Calculated properties

- Fe3Cr5 (Cmmm), (010) surface, 9.9 Å film: PBEsol (remark: doubtful) magnetic moment per atom 0.74 μ_B/atom